{"formula": "cubic Y2O3", "sg": "Ia-3", "case": "Al on Y's site next to interstitial O, charge -2, on the Y site with 6 O at 2.25 to 2.33 Å, atom: Y with 7 O at 2.22 to 2.52 Å, 2.2 Å from the defect", "xc": "r2SCAN ΔSCF", "remark": "such values missed their lab check, which had only other elements", "Y 3d XPS chemical shift vs. the equivalent site in the defect-free crystal [eV]": -0.48, "Y 3d core-level binding energy shift relative to the average over Y sites in the perfect crystal [eV]": -0.50, "initial-state component of the yttrium 3d XPS chemical shift, referenced to the same crystallographic site in the defect-free host [eV]": -0.47, "final-state term of the Y 3d CLS (referenced to the equivalent site in the defect-free bulk) [eV]": -0.01}